Computed values

rev-vdW-DF2//r²SCAN+rVV10 predicts that WF6 adsorbed on a full inhibitor layer of (dimethylamino)trimethylsilane (bound by SiMe3(NMe2) + H* → SiC3H9* + C2H7N; 2.8 per nm²), less one molecule per cell, on non-crystalline SiO2 with 4.1 surface OH groups per square nanometer (1.45 nm² cell) (remark: not checked against measurements; one patch of a glass that a learned potential made; the slab has a lower form) has an adsorption energy of the intact molecule, negative when bound of -0.31 eV.
r²SCAN+rVV10 gives tetrakis(dimethylamido)hafnium adsorbed on a full inhibitor layer of chlorotrimethylsilane (bound by SiMe3Cl + H* → SiC3H9* + HCl; 2.5 per nm²) on amorphous HfO2 with 6.7 OH per nm² (1.19 nm² cell) (remark: not checked against measurements; one patch of a glass that a learned potential made) an adsorption energy of the intact molecule, negative when bound of -0.91 eV.
ωB97M-V//r²SCAN+rVV10 gives tetrakis(tert-butoxo)hafnium adsorbed on a full inhibitor layer of butanal (bound by butanal → C4H8O*; 0.9 per nm²) on non-crystalline Si3N4 with 4.3 surface NH2 and 4.3 surface NH per square nanometer (1.16 nm² cell) (remark: not checked against measurements; crowded by its periodic images; one patch of a glass that a learned potential made; the slab has a lower form) an adsorption energy of the intact molecule, negative when bound of -1.64 eV.
rev-vdW-DF2//r²SCAN+rVV10 predicts that BCl3 adsorbed on non-crystalline Al2O3 with 7.2 surface OH groups per square nanometer (1.11 nm² cell) (remark: not checked against measurements; includes a surface proton's move; one patch of a glass that a learned potential made; the slab has a lower form) has an adsorption energy of the intact molecule, negative when bound of -1.60 eV.
rev-vdW-DF2//r²SCAN+rVV10 predicts that bis(ethylcyclopentadienyl)ruthenium adsorbed on a full inhibitor layer of HCOOH (bound by HCOOH → CHO2* + ½ H2; 7.6 per nm²) on clean ruthenium (0001) surface (1.57 nm² cell) (remark: not checked against measurements) has an adsorption energy of the intact molecule, negative when bound of -0.76 eV.
r²SCAN+rVV10 gives (cyclopentadienyl)tris(dimethylamido)hafnium adsorbed on a full inhibitor layer of trimethylamine (bound by NMe3 → C3H8N* + ½ H2; 3.4 per nm²), less one molecule per cell, on bare W(110) (1.48 nm² cell) (remark: not checked against measurements) an adsorption energy of the intact molecule, negative when bound of -1.08 eV.
RPBE//r²SCAN+rVV10 gives trimethylamine adsorbed on bare Mo(110) (1.12 nm² cell) (remark: not checked against measurements) an adsorption energy of the intact molecule, negative when bound of -0.11 eV.
rev-vdW-DF2//r²SCAN+rVV10 predicts that H2 adsorbed on a full inhibitor layer of butanethiol (bound by BuSH + OH* → C4H9S* + H2O; 2.7 per nm²) on non-crystalline TiO2 with 4.1 surface OH groups per square nanometer (1.46 nm² cell) (remark: r2SCAN+rVV10 missed its lab check on layers' densities and losses; one patch of a glass that a learned potential made) has an adsorption energy of the intact molecule, negative when bound of -0.12 eV.
rev-vdW-DF2//r²SCAN+rVV10 gives MoOF4 adsorbed on W native oxide, modeled as a-WO3 with 4.1 OH/nm² (1.46 nm² cell) (remark: not checked against measurements; one patch of a glass that a learned potential made) an adsorption energy of the intact molecule, negative when bound of -0.80 eV.
HSE06-D3(BJ)//r²SCAN+rVV10 predicts that MoO2Cl2 adsorbed on a full inhibitor layer of butanethiol (bound by BuSH + OH* → C4H9S* + H2O; 5.2 per nm²), less one molecule per cell, on non-crystalline InGaZnO4 with 6.9 surface OH groups per square nanometer (1.16 nm² cell) (remark: not checked against measurements; one patch of a glass that a learned potential made; the slab has a lower form) has an adsorption energy of the intact molecule, negative when bound of -0.79 eV.
rev-vdW-DF2//r²SCAN+rVV10 predicts that benzoic acid adsorbed on bare (100) face of TiN (1.16 nm² cell) (remark: not checked against measurements) has an adsorption energy of the intact molecule, negative when bound of -1.44 eV.
rev-vdW-DF2//r²SCAN+rVV10 predicts that H2 adsorbed on Cu(100), with half a layer of Cl in fourfold hollows (c(2×2)) (1.01 nm² cell) (remark: not checked against measurements) has an adsorption energy of the intact molecule, negative when bound of -0.05 eV.
HSE06-D3(BJ)//r²SCAN+rVV10 gives acetic acid adsorbed on AlN(0001) with three NH2 and one NH3 per four surface Al atoms (1.00 nm² cell) (remark: not checked against measurements; the polar slab has an unscreened field) an adsorption energy of the intact molecule, negative when bound of -0.58 eV.
r²SCAN+rVV10 gives MoCl5 adsorbed on a full inhibitor layer of acetic acid (bound by AcOH + OH* → C2H3O2* + H2O; 4.5 per nm²) on hydroxylated monoclinic ZrO2(-111), with 4.5 bridging OH per nm² (1.33 nm² cell) (remark: not checked against measurements) an adsorption energy of the intact molecule, negative when bound of -0.70 eV.